Simulation summary

Sc3Ru2In3 in P-62m by DFT-PBEsol (remark: without LO-TO splitting) → top zone-centre optical mode 242 cm⁻¹